Calculated properties

| Formula | Space group | System | Theory | Specific surface energy [J/m2] |
|---|---|---|---|---|
| CGaGe₇In₇O₂₈ | P1 | (1̄11) facet | r²SCAN | 1.05 |
| TaW2 | P-3m1 | (01-11) surface | r²SCAN | 3.21 |